{"compound": "(100) tetragonal intermetallic CaSc2Pd2 surface", "space_group": "P4/mbm, no. 127", "system": "film thickness 3.9 Å", "method": "r2SCAN meta-GGA", "density of states within about 0.2 eV of the Fermi level [states/eV per atom]": 1.047}
{"compound": "Ca3Ag2Zn", "space_group": "P4/mmm", "method": "DFT (PBEsol)", "density of states within about 0.2 eV of the Fermi level [states/eV per atom]": 0.760}
{"compound": "Rh2InP", "space_group": "Pmmn", "system": "(100) surface, 7.1 Å film", "method": "r2SCAN meta-GGA", "density of states within about 0.2 eV of the Fermi level [states/eV per atom]": 0.359}
{"compound": "intermetallic Sc5NiAg4", "system": "(110) slab, ~9 Å thick, indexed on the ordered crystal's axes, outermost Ag replaced by Cu", "method": "BEEF-vdW", "density of states within about 0.2 eV of the Fermi level [states/eV per atom]": 1.013}
{"compound": "(101) tetragonal intermetallic PdAuIn4 surface", "space_group": "P4/mmm, no. 123", "system": "film thickness 11.1 Å", "method": "HSE06 hybrid DFT", "density of states within about 0.2 eV of the Fermi level [states/eV per atom]": 0.405}
{"compound": "Pt2GaSi", "space_group": "P21/m", "system": "(001) surface, 6.2 Å film", "method": "WC", "density of states within about 0.2 eV of the Fermi level [states/eV per atom]": 0.377}
{"compound": "double perovskite Sr2CuOsO6", "method": "r2SCAN meta-GGA", "remark": "doubtful", "density of states within about 0.2 eV of the Fermi level [states/eV per atom]": 0.330, "spin polarisation near the Fermi level [%]": 69.33}
{"compound": "Zr2IrPtSi2", "space_group": "Pmn21", "system": "(100) surface, 7.8 Å film", "method": "DFT (PBEsol)", "density of states within about 0.2 eV of the Fermi level [states/eV per atom]": 0.748}